formula, space group, system, functional, remark, result
tantalum trialuminide, No. 139, "D0₂₂ structure, uniaxial compression along [100], other stresses relaxed", r²SCAN, -, transverse strain along [010] at 0.8% compressive strain 0.3 %; transverse strain along [010] at 2% compressive strain 0.7 %; transverse strain along [010] at 4% compressive strain 1.5 %; transverse strain along [010] at 6% compressive strain 2.3 %; transverse strain along [010] at 8% compressive strain 3.4 %; transverse strain along [010] at 10% compressive strain 4.6 %
aluminum arsenide, No. 216, "relaxed [111] tensile loading at a fixed hydrostatic pressure of 8 GPa, with the pressurized crystal as the stress and strain reference", r²SCAN, -, transverse strain ε_⊥ orthogonal to [1-10] and the load under an applied tensile strain of 1% -0.3 %; transverse strain ε_⊥ orthogonal to [1-10] and the load under an applied tensile strain of 2.5% -0.6 %; transverse strain ε_⊥ orthogonal to [1-10] and the load under an applied tensile strain of 5% -1.2 %; transverse strain ε_⊥ orthogonal to [1-10] and the load under an applied tensile strain of 7.5% -1.7 %; transverse strain ε_⊥ orthogonal to [1-10] and the load under an applied tensile strain of 10% -2.2 %; transverse strain ε_⊥ orthogonal to [1-10] and the load under an applied tensile strain of 12.5% -2.5 %
pentatitanium trisilicide, No. 193, "Mn5Si3-type, uniaxial tension along [0001], other stress components relaxed", r²SCAN, "run without spin, though a magnetic state lies lower at the highest stress", transverse strain ε_⊥ orthogonal to [2-1-10] and the load under an applied tensile strain of 1% -0.1 %; transverse strain ε_⊥ orthogonal to [2-1-10] and the load under an applied tensile strain of 2.5% -0.3 %; transverse strain ε_⊥ orthogonal to [2-1-10] and the load under an applied tensile strain of 5% -0.6 %; transverse strain ε_⊥ orthogonal to [2-1-10] and the load under an applied tensile strain of 7.5% -0.9 %
tungsten, No. 229, "ordered substitutional alloy with Mo occupying 1/16 of the W sites, uncharged W15Mo ordered cell, symmetry Pm-3m, pulled along [100] under uniaxial stress", r²SCAN, -, transverse strain ε_⊥ orthogonal to [010] and the load under an applied tensile strain of 1% -0.3 %; transverse strain ε_⊥ orthogonal to [010] and the load under an applied tensile strain of 2.5% -0.7 %; transverse strain ε_⊥ orthogonal to [010] and the load under an applied tensile strain of 5% -1.3 %; transverse strain ε_⊥ orthogonal to [010] and the load under an applied tensile strain of 7.5% -2.0 %; transverse strain ε_⊥ orthogonal to [010] and the load under an applied tensile strain of 10% -2.7 %; transverse strain ε_⊥ orthogonal to [010] and the load under an applied tensile strain of 12.5% -3.5 %
gallium nitride, No. 216, "under uniaxial tension along [100], all other stress components relaxed", r²SCAN, -, transverse strain ε_⊥ orthogonal to [010] and the load under an applied tensile strain of 15% -4.0 %; transverse strain ε_⊥ orthogonal to [010] and the load under an applied tensile strain of 17.5% -4.4 %; transverse strain ε_⊥ orthogonal to [010] and the load under an applied tensile strain of 20% -4.7 %; transverse strain ε_⊥ orthogonal to [010] and the load under an applied tensile strain of 22.5% -5.0 %; transverse strain ε_⊥ orthogonal to [010] and the load under an applied tensile strain of 25% -5.1 %; transverse strain ε_⊥ orthogonal to [010] and the load under an applied tensile strain of 27.5% -5.3 %
magnesium fluoride, No. 136, "rutile-type structure, uniaxial tension along [110], other stresses relaxed", r²SCAN, -, transverse strain ε_⊥ orthogonal to [001] and the load under an applied tensile strain of 1% 0.0 %; transverse strain ε_⊥ orthogonal to [001] and the load under an applied tensile strain of 2.5% 0.0 %; transverse strain ε_⊥ orthogonal to [001] and the load under an applied tensile strain of 5% 0.0 %; transverse strain ε_⊥ orthogonal to [001] and the load under an applied tensile strain of 7.5% 0.0 %
tin monoxide, No. 129, "litharge structure, in tension along [001], other stresses relaxed", r²SCAN+rVV10, -, lateral strain in the [100] direction at 1% elongation -0.1 %; lateral strain in the [100] direction at 2.5% elongation -0.2 %; lateral strain in the [100] direction at 5% elongation -0.3 %; lateral strain in the [100] direction at 5.6% elongation -0.3 %; lateral strain in the [100] direction at 6.2% elongation -0.4 %; lateral strain in the [100] direction at 7.5% elongation -0.4 %
tantalum nitride, No. 189, "ε phase, uniaxial tension along [10-10], other stresses relaxed", r²SCAN, -, transverse strain ε_⊥ orthogonal to [-12-10] and the load under an applied tensile strain of 15% -1.6 %; transverse strain ε_⊥ orthogonal to [-12-10] and the load under an applied tensile strain of 17.5% -1.7 %; transverse strain ε_⊥ orthogonal to [-12-10] and the load under an applied tensile strain of 20% -1.9 %; transverse strain ε_⊥ orthogonal to [-12-10] and the load under an applied tensile strain of 22.5% -2.0 %; transverse strain ε_⊥ orthogonal to [-12-10] and the load under an applied tensile strain of 25% -2.2 %
titanium nitride, No. 225, "ordered substitutional alloy with F occupying 1/8 of the N sites, neutral Ti8N7F cell of symmetry Fm-3m, in tension along [100], other stresses relaxed", r²SCAN, -, lateral strain in the [010] direction at 15% elongation -2.5 %; lateral strain in the [010] direction at 17.5% elongation -2.9 %
gallium oxide, No. 12, "β-Ga2O3 structure, b < c < a, β = 104°, uniaxial compression along [001], all other stress components relaxed", r²SCAN, past the first instability in r2SCAN, strain perpendicular to both the compression axis and [010] at 24% axial shortening 14.3 %; strain perpendicular to both the compression axis and [010] at 24.2% axial shortening 14.5 %; strain perpendicular to both the compression axis and [010] at 24.5% axial shortening 15.3 %; strain perpendicular to both the compression axis and [010] at 25% axial shortening 16.7 %; strain perpendicular to both the compression axis and [010] at 25.5% axial shortening 19.2 %; strain perpendicular to both the compression axis and [010] at 26% axial shortening 23.3 %
aluminum phosphide, No. 216, "under uniaxial tension along [100], all other stress components relaxed", r²SCAN, -, lateral strain in the [010] direction at 30% elongation -5.0 %
tungsten carbide, No. 187, "WC structure, under uniaxial compressive stress along [10-10]", r²SCAN, past the first instability in r2SCAN, transverse strain along [-12-10] at 16% compressive strain 10.4 %; transverse strain along [-12-10] at 17% compressive strain 12.1 %; transverse strain along [-12-10] at 18% compressive strain 14.7 %